DFT results

formula & symmetry & case & theory & calculated electronic band gap [eV] \\
\hline
CoCu4 & - & (0001) film, about 10 Å thick ({111} on the underlying cubic axes), with Fe for the outermost Cu & HSE06 & 0.00 \\
Ge$_{2}$S$_{2}$Se$_{8}$Sn$_{3}$ & Cm, no. 8 & - & r2SCAN+D3(BJ) & 0.46 \\
Au$_{4}$Pd$_{3}$Y & Immm, no. 71 & - & vdW-DF-cx & 0.00 \\
I$_{4}$P$_{3}$SbZn$_{4}$ & Cm, no. 8 & - & HSE06+D3(BJ) & 0.50 \\
NbTa$_{3}$V & C2/m, no. 12 & (1 0 0) slab, 19.8 Å thick film & r²SCAN & 0.00 \\
Pd$_{3}$Ta & P2$_{1}$/m, no. 11 & - & LDA & 0.00 \\
Cd$_{3}$Mg$_{2}$Se$_{2}$Te$_{3}$ & Cm, no. 8 & - & BEEF-vdW & 1.14 \\
HfNZr$_{2}$ & Cmc2$_{1}$, no. 36 & (1 0 0) slab, 8.0 Å thick film & HSE06 & 0.00 \\
BaMgO$_{2}$ & P4/nmm, no. 129 & (1 0 0) slab, 11.8 Å thick film & HISS & 4.44 \\
AgAu$_{3}$Hg$_{4}$S$_{4}$ & P$\bar{1}$, no. 2 & - & HSE06 & 1.15 \\
Au$_{3}$Ga$_{6}$Sr$_{2}$ & P$\bar{6}$2m, no. 189 & (10$\bar{1}$0) slab, 13.6 Å thick film & r2SCAN+rVV10 & 0.00 \\
LaTe2S & Cmcm & sheet, 1 layer & HSE06+D3(BJ) & 0.00 \\